Computed values

According to Boltzmann transport at a constant relaxation time (r2SCAN's bands fitted to HSE06's, with spin-orbit coupling), monoclinic ordered Cs₀.₅K₀.₅SbS₂ (C2, No. 5) (temperature: 600, bands: hse06, doping: 21) has a Seebeck coefficient with 10²¹ holes per cm³ at 600 K from the bands alone of 116 μV/K, a conductivity mass with 10²¹ holes per cm³ at 600 K of 2.57 mₑ, a complexity factor with 10²¹ holes per cm³ at 600 K of 0.8, a peak power factor with holes at 600 K for 10 fs of 15.5 μW/(cm K²), a peak power factor with holes at 600 K for 10 fs along the best axis of 38.3 μW/(cm K²) and a ratio of the best axis's peak power factor with holes at 600 K to the worst axis's at that doping of 10.3.
At the Boltzmann equation in r2SCAN+rVV10 level, hexagonal As₄BrPr₃Sr₂ (P6₃/mmc, No. 194) (temperature: 300) (remark: without scattering by electrons) shows a mean lattice thermal conductivity at 300 K by the Boltzmann equation in r2SCAN of 3.38 W/(m K), a lattice thermal conductivity in r2SCAN with dispersion forces at 300 K in the worst direction of 1.33 W/(m K) and a ratio of the lattice thermal conductivity in r2SCAN with dispersion forces at 300 K in the best direction to that in the worst of 3.3.
At the r²SCAN level, the (211) surface of MoTc4Si3 (I4/mcm) shows a work function of 4.63 eV.
At the r2SCAN+rVV10 level, rhombohedral Mg₂O₆SbTl (R-3, No. 148) shows a volume of 11.5 Å³ per atom.
According to HSE06+D3, orthorhombic tin(IV) oxide (Pbca, No. 61) has a magnetic moment of 0.00 μB per atom.
At the r2SCAN, from the optical spectrum level, rhombohedral Al₃Sr (R-3m, No. 166) shows a plasma energy of the free electrons of 3.99 eV.
According to r²SCAN, the cubic AlBBe(331) surface (F-43m, No. 216) has a surface energy of 1.87 J/m².
At the r2SCAN+rVV10 level, the cubic LiSb₂(210) surface (Fm-3m, No. 225) (remark: perhaps lowered by a distortion) shows a surface energy of 0.36 J/m².